First-principles data

Bi₃Sc₅ [P6₃/mcm, #193] was studied in r2SCAN meta-GGA, where its volume equals 24.3 Å^3/atom.